First-principles data

r²SCAN run on hafnium tin carbide Hf3Sn2C2 (space group P-3m1) finished: crystallographic density Dx = 10.95 g/cm^3, E_compound − E_competing phases = 51 meV per atom, E_coh per atom = 6.60 eV atom⁻¹, density of states at the Fermi energy = 0.20 per eV per atom
r²SCAN run on Bi18 C1 In5 Zr30 (10-12) (space group P-31m) finished: work function φ = 3.88 eV
r²SCAN run on Co2Pt (space group C2/m) finished: largest atomic magnetic moment = 2.05 μ_B, Js = 1.27 T, unsigned degree of spin polarisation at EF = 52 %, FM stabilisation energy against the most favourable competing order = 21 meV per magnetic atom
r²SCAN run on intermetallic Nd6Mg20In3 (space group R-3m) finished: volume = 25.3 Å3/atom